Computed values

Crystal & Case & Method & Remark & Core-level Ru 3d5/2 binding energy (from the Fermi level, calibrated to one measured line) [eV] & Core-level Ru 3d5/2 binding-energy shift (relative to the substrate's own line) [eV] \\
\hline
adsorbate-free Ru(0001) & surface Ru atom (bonded to H and 9 Ru; level with the adsorbate-free surface's top heavy atom) beside intact adsorbed Ti(OiPr)4, surface coverage 0.63 nm⁻² & RPBE ΔSCF on r2SCAN+rVV10 geometries & its lab check passed, but had no case like this & 279.64 & -0.36 \\